Simulation summary

[PBE0-D3(BJ)] gas-phase reaction ZrCl3(NHtBu) → ZrCl3(NH2) + Me2C=CH2 (remark: not checked against measurements): ΔH^‡(298 K), single step = 253.3 kJ mol⁻¹, Δ‡S (one step, 298 K, 1 bar) = 20 J/(mol K)
[HSE06 on r²SCAN geometries] amorphous InGaZnO4, In atom (neighbours O at 2.06, 2.10, 2.10, 2.18 and 2.21 Å; nearest metal In at 3.17 Å; 4.57 Å from the defect) at an O vacancy (charge +1; the missing O was bonded to 2 In and 1 Ga; nearest metals In at 1.9 Å, In at 2.0 Å, Ga at 2.6 Å, Ga at 2.7 Å and In at 3.5 Å) (remark: a learned potential made the glass): s-orbital spin population in the atom's PAW sphere = 0.001 electrons, on-site p spin magnetisation within the PAW radius = 0.000 electrons, nd↑ − nd↓ in the atom's PAW sphere = 0.000 electrons
[rev-vdW-DF2] bare monoclinic HfO2(001), ordered monolayer of the thiol C8H18S (R-SH → RS* + H*, R = octyl, H* on a surface anion), 3.79 molecules per nm², 1 per cell (remark: not checked against measurements): reaction energy per molecule relative to the uncoated surface and gas-phase molecules (negative = favorable) = -2.12 eV, ΔE_rxn per unit area (vs uncoated surface + gas, negative if exothermic) = -8.0 eV/nm²
[DFT-r2SCAN] α-quartz SiO2 (P3221), As on Si's site next to B on Si's site, in its lowest form at each charge (remark: not checked against measurements): Ω_rel at q = 0 = -11.1 Å^3, strain derivative of the formation energy in charge state 0 under tensile biaxial strain in the (001) plane = 53 meV/%, strain derivative of the defect formation energy for uniaxial stress along [100] (tensile strain positive), charge state 0, minimum over defect orientations = 13 meV/%, highest slope of formation energy vs. tensile strain among defect orientations, uniaxial stress along [100], charge 0 = 36 meV/%
[DFT-r2SCAN] 180° domain wall parallel to (21-30) in GaN (wurtzite, P6_3mc), at -2% biaxial strain transverse to the polar axis, IDB* domain wall, kink-to-kink distance 2½ cells, step carried by the kinks already present (remark: not checked against measurements): wall energy = 412 mJ/m², Peierls barrier of the domain wall per unit area = 244.3 mJ/m², ΔP (across the wall) = 283.6 μC/cm2
[harmonic transition-state theory on RPBE//rev-vdW-DF2] surface decomposition of CH2OH* to CHOH* + H* on the Si termination of tetragonal-phase MoSi2(112) (remark: the barrier may be too low, as DFT didn't follow the whole path): base-10 logarithm of the forward reaction rate constant in s⁻¹ at 200 °C = -3.4, base-10 logarithm of the forward reaction rate constant in s⁻¹ at 300 °C = -0.6, base-10 logarithm of the forward reaction rate constant in s⁻¹ at 400 °C = 1.4
[DFT-r2SCAN] wurtzite AlN with Ca on 4.17% of the cation sites and Sn on 4.17% of the cation sites, stress-free, one quasi-random Al44Ca2Sn2N48 cell: stiffened longitudinal acoustic velocity along c = 10.35 km s⁻¹
[HSE06-D3(BJ)//r²SCAN+rVV10] amorphous Si3N4 with 4.3 NH2 and 4.3 NH per nm², reaction [C2F3O2]* + HfCp(NMe2)3 → NMe2* + [C2F3O2]Hf(C5H5)(NMe2)2 (HfCp(NMe2)3 = (cyclopentadienyl)tris(dimethylamido)hafnium) at a full inhibitor layer of CF3COOH (bound by CF3COOH + NH2* → C2O2F3* + NH3; 3.4 per nm²), less one molecule per cell,, 1.16 nm² cell (remark: not checked against measurements; a higher saddle may lie on the way; an unconfirmed saddle; its edge-sharing tetrahedra may be unusually reactive; one patch of a glass that a learned potential made; the slab has a lower form): apparent activation energy relative to the separated reactants = 2.47 eV, activation energy Ea referenced to the adsorbed state = 3.41 eV
[ωB97M-V//ωB97X-D3(BJ)] gas-phase elimination of an atomic hydrogen anion from SiHClI2⁻ to leave SiClI2 (remark: not checked against measurements): E_diss at 0 K = 4.19 eV
[RPBE//r²SCAN+rVV10] bare Si(100), with buckled dimers (p(2×2)), etch step (*Si)2(*SiBr)SiBr → (*Si)2SiBr2 + *Si (Br moving from its neighbour; once the site has reacted with 1 Br2), 1.18 nm² cell (remark: not checked against measurements; other bonds change too): reaction energy (to the product, at the best site found) = 2.44 eV
[PBE0-D3(BJ)] gas-phase reaction TeH(NEt2) → TeH(NHEt) + C2H4 (remark: not checked against measurements): ΔH^‡(298 K), single step = 249.0 kJ mol⁻¹, Δ‡S (one step, 298 K, 1 bar) = 5 J/(mol K)
[r²SCAN+rVV10] bare Si0.5Ge0.5(100), with buckled dimers (p(2×2)), SiHCl3 adsorbed, 1.22 nm² cell (remark: not checked against measurements; one random arrangement of the alloy): E_ads of the molecule (negative = bound) = -0.45 eV